First-principles data

Compound, Symmetry, System, Method, Remark, EA [eV], measured
InSbSTe2, Pm, "sheet, 1 layer", vdW-DF, doubtful, 4.8, -
BaC₂ (barium carbide), C2/c, "(010) surface, 7.1 Å film", r2SCAN, "doubtful: the cells may differ in a second way, such as a distortion that only some of them made, so their differences needn't come from the stated change", 1.8, -
SnPtS(100) slab, Pca2₁, 12.2 Å film, HSE12, -, 4.4, -
AlCrF₆(11-20) slab, R-3, 12.4 Å film, LDA, -, 7.1, -
CdS (cadmium sulfide), P4₂/mnm, "(101) surface, 10.7 Å film", MS2, -, 4.1, CdS (P63mc): electron affinity 4.5 eV (n-type)
Ba2CaB2S6, C2/m, "(100) surface, 5.0 Å film", r2SCAN, -, 1.5, -
InGaTe3, P21/c, "(010) surface, 8.1 Å film", MS1, -, 4.2, -
TaSrF₇(010) slab, P2₁/m, 10.8 Å film, r2SCAN, -, 3.7, -
Ba2AuN, R3m, "(11-20) surface, 7.9 Å film", BEEF-vdW, -, 2.3, -
PrAlO₃ (praseodymium aluminate), R-3c, "(11-20) surface, 5.3 Å film", PBEsol, -, 3.4, -
Cu2SiS3, Cmc21, "(110) surface, 10.9 Å film", HISS, -, 3.5, -
As₂Se₃ (arsenic triselenide), -, "S incorporated on the Se sublattice (3-fold site) in a sheet, 1 in 27", PBEsol, -, 4.6, -
Mg2Cd3S3Te2, R3m, "(11-20) surface, 4.3 Å film", sX-LDA, -, 3.6, -
In2GaP2Sb, I-4m2, "(100) surface, 6.3 Å film", HISS, -, 4.6, -
CoSrAsO₆(11-20) slab, P312, 4.9 Å film, GAM, -, 6.2, -
Si₄C₃Ge(010) slab, Pmc2₁, 11.3 Å film, EV93, -, 4.2, -
Sb2SeTe2, P2/m, "sheet, 1 layer", LDA, -, 4.8, -
SrHN(010) slab, Pnma, 9.7 Å film, r2SCAN, -, 1.4, -
CsClF6, R-3m, "(11-20) surface, 5.7 Å film", PBEsol, -, 4.4, -
Zn₂Hg₂CdSe₅(010) slab, Imm2, 8.3 Å film, HSE06, -, 4.3, -
WLiNa₃O₅(100) slab, P-1, 10.4 Å film, r2SCAN, -, 0.5, -
WLa₂N₄(010) slab, Fddd, 8.0 Å film, PBEsol, -, 3.4, -
Mo₂SeTe₃, C2/m, "isolated sheet, 1 layer", vdW-DF-C09, doubtful, 3.8, -
NiMgO₃(100) slab, Pnma, 10.2 Å film, r2SCAN+rVV10, -, 6.4, -
Al₂Ga₂NP₃(010) slab, Cm, 5.5 Å film, HSE06, -, 4.5, -
orthorhombic TlO₄Cl(001) slab, -, 7.5 Å film, TASK, -, 0.8, -
CdPb₃SeTe₃(010) slab, Amm2, 17.6 Å film, HSE06, -, 3.6, -
Ta₂S₃(110) slab, P2₁/m, 8.6 Å film, PBEsol, -, 3.3, -
PbSnO3, R-3c, "(11-20) surface, 8.7 Å film", PBEsol, -, 4.4, -
Al₄GaN₂As₃(11-20) slab, R3m, 3.7 Å film, HSE06, "doubtful: the cells may differ in a second way, such as a distortion that only some of them made, so their differences needn't come from the stated change", 3.4, -
YHBrI, -, "neutral Br vacancy defect in a sheet, 36-atom cell", PBEsol, doubtful, 3.3, -
Ga5N2As2Sb, R3m, "(11-20) surface, 3.7 Å film", HSE06, -, 3.4, -